Simulation summary

compound, symmetry, case, functional, remark, result
"vacancy-compensated La-doped Pca2₁ Hf0.5Zr0.5O2, La on 12.5% of cation sites and vacancies on 3.12% of O sites", -, "zero stress, single Hf14Zr14La4O62 SQS, homogeneous polarization switching via Pbcm, O ions crossing the cation planes", DFT-PBEsol, not checked against measurements; includes an atom's hop to another site, "ΔEsw (switching barrier) 168.8 meV per formula unit; energy of the polarization-reversed state with respect to the starting state, for a fixed dopant arrangement 47.6 meV per formula unit; half of the polarisation reversal 2P_s along the c-axis 73.7 μC cm⁻²"
amorphous SiO2 with 4.1 OH per nm², -, "reaction O-H* + MoCl5 → O-MoCl4* + HCl at a full inhibitor layer of (dimethylamino)trimethylsilane (bound by SiMe3(NMe2) + H* → SiC3H9* + C2H7N; 2.8 per nm²), less one molecule per cell,, 1.45 nm² cell, gas at 10 Pa", transition-state theory on HSE06-D3(BJ)//r2SCAN+rVV10, not checked against measurements; one patch of a glass that a learned potential made; the slab has a lower form; with estimated vibrations, "Arrhenius activation energy Ea with the adsorbed state as initial state, T = 400 °C 0.87 eV; log10 of the first-order rate constant for reaction of the adsorbed species, in s⁻¹, at 400 °C 5.6; log10 of the reaction probability at 400 °C -6.0"
B2 on the (110) surface of molybdenum, -, -, rev-vdW-DF2, this method missed its lab check, formation energy relative to BH3(g) and H2(g) -2.24 eV
aqueous [P(OH)4]⁺, -, "tetrahedral, singlet", B3LYP-D4/C-PCM with no outer waters, -, r(O–H) for the most positive H 0.978 angstrom; ZPE correction 154.0 kJ/mol; P–L sym. str. harmonic freq. 869 cm^-1; P coordination number 4
RuCl adsorbed on Al-terminated RuAl(100) precovered with 5.6 I per nm², -, slab area 1.07 × 10⁻¹⁴ cm² per cell, rev-vdW-DF2, -, "d_min(Ru–Al), adsorbate Ru to surface Al 2.35 angstrom; minimum Ru(ads)-Ru(surf) bond distance 3.10 angstrom; d_min(Cl–Al), adsorbate Cl to surface Al 2.25 angstrom; intra-adsorbate Ru–Cl bond length 2.47 angstrom"
amorphous phase of In-Ga-Zn-O with 2:2:1 cation stoichiometry, -, "O atom (bonded to 1 In and 2 Ga at 1.85 to 2.15 Å), melt-quench model no. 1, without defects", LAK on r2SCAN geometries, such values missed their lab check; a learned potential made the glass, NQCC C_Q for ¹⁷O 3.93 MHz
β-Ga2O3, -, "gallium-site vacancy (V_Ga), charge +1, spin 1, on the Ga site with 4 O at a mean 1.84 Å, about C1 symmetry, nucleus: Ga with 6 O at 1.91 to 2.08 Å, 1.99 Å from the atom with the most spin", DFT-HSE06, "a lower, rearranged state exists; the state is in doubt; the isotropic part lacks core polarization", isotropic hyperfine parameter a(⁶⁹Ga) -39.3 MHz; ⁶⁹Ga anisotropic hyperfine parameter b (A∥ = a + 2b) -0.40 MHz
the gas-phase dissociative electron attachment e⁻ + AsH(NH2) → As(NH2) + H⁻, -, -, PBE0-D3(BJ)//ωB97X-D3(BJ), not checked against measurements; a ground state's spin is unsure, thermochemical threshold at 0 K 2.25 eV
otherwise H-passivated Si(001) 2×1 strained −3.0% in plane, -, "reaction Cl* + H* → HCl(g) (recombinative desorption) with one atom from each of two neighbouring top atoms that aren't dimerised (SiH-Cl and SiH-H), slab model with a 2.22 nm² lateral cell", transition-state theory on ωB97M-V//r2SCAN+rVV10, r2SCAN+rVV10 missed its lab check on barriers; a lower path may exist, log10[k(400 °C)/s⁻¹] -3.7; log10[k(600 °C)/s⁻¹] 0.2; log10[k(800 °C)/s⁻¹] 2.6; log10[k(1000 °C)/s⁻¹] 4.2
tetragonal Cu2 Ge2 Sr1, "I4/mmm, No. 139", r2SCAN-relaxed structure, DFT-PBEsol, -, Fermi velocity averaged over the Fermi surface 8.76 ×10⁵ m/s
ethylbenzene adlayer on Ru(10-11), -, "0.93 nm² cell, PhEt: ethylbenzene", rev-vdW-DF2, -, "electron work function at a surface coverage of 1.1 nm⁻² 4.05 eV; Δq_Bader per adsorbate (mean, negative for electron gain) at 1.1 nm⁻² -0.53 e; electron work function at a surface coverage of 2.2 nm⁻² 3.56 eV; Δq_Bader per adsorbate (mean, negative for electron gain) at 2.2 nm⁻² -0.54 e; electron work function at a surface coverage of 3.2 nm⁻² 3.22 eV; Δq_Bader per adsorbate (mean, negative for electron gain) at 3.2 nm⁻² -0.56 e"
amorphous InGaZnO4 of low density (5.53 g/cm³), -, "O atom (bonded to 2 In and 2 Zn at 1.95 to 2.21 Å), defect-free, quenched sample 6", r2SCAN with semicore states, such values missed their lab check; a learned potential made the glass, NQCC C_Q for ¹⁷O 1.73 MHz
N impurity at the fcc Cu Σ9[1-10](111)/(-1-15) asymmetric tilt grain boundary, -, "ground-state interstitial site, Γ = 1/1.00 atoms/nm²", DFT-r2SCAN, this method missed its lab check, energy of the segregated solute minus that of the solute on an interstitial site in bulk Cu -0.51 eV
amorphous In-Ga-Zn oxide (In:Ga:Zn = 4:2:3), -, "12 non-hydroxyl O atoms (those within 4 Å of the defect) at interstitial H (charge -1; as a hydroxyl; nearest metals Zn at 2.3 Å, Zn at 2.3 Å, Zn at 2.5 Å, In at 2.7 Å and In at 3.1 Å)", DFT-r2SCAN, "not checked against measurements; a learned potential made the glass; it may ionize in a larger cell; metals trap two of the electrons, and in HSE06 such forms are almost never as stable as charge +1; without the cell's charged background, about 0.2 eV higher per unit of positive charge", initial-state contribution to the mean oxygen 1s binding-energy shift from the same atoms in the absence of the defect -0.18 eV
gaseous InMe2(OiPr), -, name: isopropoxodimethylindium, ωB97X-D3(BJ), -, center-to-ligand In-C separation 2.135 angstrom; In–O distance 2.003 angstrom; θ(C–In–C) 137 deg; narrowest C–In–O angle 110 deg; largest carbon–indium–oxygen bond angle 114 deg
cubic Sc2O3, "Ia-3, No. 206", "aluminum incorporated on the scandium sublattice (Al_Sc), at the 8a Wyckoff position with 6 O nearest neighbours, average distance 2.12 Å", DFT-HSE06, the carriers may be the host's own; a charge may not be stable; the host's gap may be too narrow, (+2/0) CTL above the VBM 0.52 eV; (+2/0) CTL below the CBM 5.20 eV